[OFR2] titanite-type CaGe₂O₅ (C2/c, #15), Cd substituting for Ca, x_Cd = 16.7%: calculated largest spacing between adjacent energy levels near the Fermi level = 2.618 eV, calculated HOMO-LUMO energy gap ΔEHL = 2.618 eV
[EV93] SnGe₂Se₂Te (P3m1, #156), Sb substituting for Ge (site 2 of 4), sublattice concentration 1/12: calculated largest spacing between adjacent energy levels near the Fermi level = 0.270 eV, calculated HOMO-LUMO energy gap ΔEHL = 0.000 eV
[HSEsol] Mg₅ZnO₆ (P4̄m2, #115), (110) slab, d_slab = 11.9 Å: calculated smallest direct gap = 3.588 eV
[HSEsol] Hf3Ru2Ir (P4/mmm), neutral Ru-on-Ir antisite, 24-atom cell: density of states within about 0.4 eV of the Fermi energy = 0.347 states/eV per atom
[HSE06] LaCu₄P₃ (P4/mmm, #123), neutral Cu-site vacancy, cell size N_atoms = 32: density of states within about 0.4 eV of the Fermi energy = 0.298 states/eV per atom
[optB88-vdW] NbRu₅Si₄ (P4/mmm, #123), (110) slab, d_slab = 8.2 Å: density of states within about 0.2 eV of the Fermi energy = 0.539 states/eV per atom
[r2SCAN-L] ScPdNiGa (F-43m): density of states within about 0.2 eV of the Fermi energy = 0.551 states/eV per atom, average electron speed at the Fermi level = 5.352 10⁵ m/s
[MACE-MPA-0 (machine-learned potential)] Fe3CoNi12 (P4/mmm): bulk modulus B = 213 GPa
[PBEsol] ordered GaP₀.₄Sb₀.₆ (Imm2, #44): isotropic shear modulus μ (Hill approximation) = 37.77 GPa, Young's modulus (Voigt–Reuss–Hill average) = 94.13 GPa, Poisson's ratio (Hill) = 0.246, hardness (Vickers, empirical estimate) = 5.703 GPa, longitudinal sound velocity vl (polycrystalline) = 4.647 km/s, aggregate shear-wave velocity VS = 2.697 km/s
[HSE03] GaAlBAs₃ (Imm2, #44), (010) slab, d_slab = 11.3 Å: calculated smallest direct gap = 1.106 eV
[PET-OMat-S (machine-learned potential)] Li2TlGaSe4 (I-4), neutral Ga vacancy, 64-atom cell, from the pure elements: ΔEf = 3.53 eV
[PBEsol] Pt₃B (P222₁, #17), neutral Pt-site vacancy (site 2 of 3), cell size N_atoms = 32: density of states within about 0.4 eV of the Fermi energy = 0.482 states/eV per atom
[HSE06] Rb2SrSnTe4 (I-42m), (001) surface, 15.9 Å film: surface energy γ = 0.42 J/m²
[r2SCAN] Ni3Sn-type Mn₃Sn, Au substituting for Sn, sublattice concentration 1/6: unit cell dimension a = 5.758 Å, cell parameter along the c axis = 4.619 Å, ⟨dNN⟩ (dopant site, 12-fold coordination) = 2.846 Å, relative variation of the volume per atom = 0.122 %
[r2SCAN+SOC] MoCu (P4/mmm, #123): density of states within about 0.2 eV of the Fermi energy = 0.677 states/eV per atom, average electron speed at the Fermi level = 5.799 10⁵ m/s
[PBE0] calcium pyroniobate (Fd3̄m, #227), Te substituting for Nb, sublattice concentration 1/8: calculated largest spacing between adjacent energy levels near the Fermi level = 1.248 eV, calculated HOMO-LUMO energy gap ΔEHL = 1.238 eV, total spin moment ms of the cell = 1 μB, maximum site-projected spin moment = 0.174 μB; vs measured: undoped Ca2Nb2O7 (phase not stated): band gap = 4.3 eV (powder)
[r2SCAN] PdRh₃Ni₄As₂P₂ (I4mm, #107): density of states within about 0.4 eV of the Fermi energy = 0.339 states/eV per atom, isotropic shear modulus μ (Hill approximation) = 67.49 GPa, Young's modulus (Voigt–Reuss–Hill average) = 182.5 GPa, maximum zone-centre vibrational frequency of the computational cell = 431.9 cm⁻¹, enthalpy of mixing ΔH_mix from the P4mm end members Rh₂Ni₂AsP and Pd₂Ni₂AsP = 1.288 meV/atom, Poisson's ratio (Hill) = 0.352
[LDA] HfSn2Se6 (P-31m), sheet, 3 layers: EA = 6.01 eV
[r2SCAN] LaNiCu2 (R3m), (11-20) surface, 6.2 Å film: calculated energy band gap = 0.00 eV
[r2SCAN] VPd₃Au₁₂ (P4/mmm, #123), neutral Pd on the Au site (site 2 of 5), cell size N_atoms = 32: spin polarization near the Fermi level = 21.54 %, total spin moment ms of the cell = 5.663 μB, maximum site-projected spin moment = 2.607 μB
[PBEsol] Fe₆Co₂Pt (Immm, #71): density of states within about 0.4 eV of the Fermi energy = 0.780 states/eV per atom, spin polarization near the Fermi level = -45.83 %, maximum site-projected spin moment = 2.733 μB
[r2SCAN+rVV10] Cs₂KCrBr₆ (Fm3̄m, #225), (110) slab, d_slab = 15.7 Å: magnetization M = 0.30 μ_B/atom
[PET-OMAD-S (machine-learned potential)] ordered AgAl₀.₂₅Ga₀.₇₅S₂ (C2, #5): isotropic shear modulus μ (Hill approximation) = 20.24 GPa, Young's modulus (Voigt–Reuss–Hill average) = 55.32 GPa, maximum zone-centre vibrational frequency of the computational cell = 427.8 cm⁻¹, enthalpy of mixing ΔH_mix from the I4̄2d end members AgGaS₂ and AgAlS₂ = 0.539 meV/atom, Poisson's ratio (Hill) = 0.367, longitudinal sound velocity vl (polycrystalline) = 4.575 km/s
[HSE06] zirconium monosulfide (P4/nmm, #129), Bi substituting for Zr, sublattice concentration 1/16: substitution energy E_sub = 3.71 eV
[HSEsol+SOC] Cu2HgSiSe4 (Pmn21), Bi substituting for Cu, 1 in 8: calculated largest spacing between adjacent energy levels near the Fermi level = 0.610 eV, calculated HOMO-LUMO energy gap ΔEHL = 0.379 eV
[r2SCAN] In5AlP3Sb3 (Cm), Bi substituting for Sb (next to 4 In), 1 in 9: unit cell dimension a = 14.44 Å, cell length b = 4.371 Å, cell parameter along the c axis = 12.34 Å, ⟨dNN⟩ (dopant site, 4-fold coordination) = 2.828 Å, relative variation of the volume per atom = 0.486 %
[r2SCAN] Y4Ga2SnGe3 (Cm): density of states within about 0.4 eV of the Fermi energy = 0.447 states/eV per atom, isotropic shear modulus μ (Hill approximation) = 40.11 GPa, Young's modulus (Voigt–Reuss–Hill average) = 102.3 GPa, enthalpy of mixing ΔH_mix from the Immm end members Y₂GaGe₂ and Y₂GaSn₂ = 18.50 meV/atom, Poisson's ratio (Hill) = 0.276, longitudinal sound velocity vl (polycrystalline) = 4.598 km/s
[PBEsol] Ca₃Y₃As₂PS₃ (Cm, #8): aggregate shear-wave velocity VS = 3.426 km/s, elastic-constant Debye temperature TD = 396.5 K
[PBEsol] SrMgC2O6 (R-3), Ga substituting for C, 1 in 8: total spin moment ms of the cell = 1 μB, maximum site-projected spin moment = 0.142 μB
[r2SCAN] BaYMn₄P₄ (P4/mmm, #123): unit cell dimension a = 3.760 Å, cell parameter along the c axis = 11.79 Å
[r2SCAN] AlGa₃N₃P (Pm, #6): mean separation ⟨d⟩ between aluminum and its 2 closest neighbors = 1.858 Å, mean separation ⟨d⟩ between gallium and its 2 closest neighbors = 2.012 Å
[HSE06] Rb2ZrClBr5 (I4mm), S substituting for Cl, 1 in 4 (remark: doubtful: it includes the strain energy of another functional's geometry): substitution energy E_sub = 3.30 eV